{"formula": "neutral Ga atom interacting with a neutral Pb atom in vacuum", "case": "lowest electronic state found, unrestricted calculation", "xc": "scalar-relativistic r²SCAN", "remark": "spin-contaminated, so the true ground state's may differ", "N↑ − N↓ at 0.4 Å separation": 1}